Task: estimate the HSE06 on r2SCAN geometries result for an O atom (bonded to 1 Ga and 3 Zn; 3.43 Å from the defect) at interstitial H (charge -1; as H on metal; nearest metals Zn at 1.7 Å, Zn at 1.8 Å, In at 2.2 Å, Zn at 2.5 Å and In at 3.2 Å) in InGaZnO4 (amorphous) (remark: such values missed their lab check; a learned potential made the glass; usually not the lowest form at this charge).
Answer: ¹⁷O QCC (C_Q) -2.45 MHz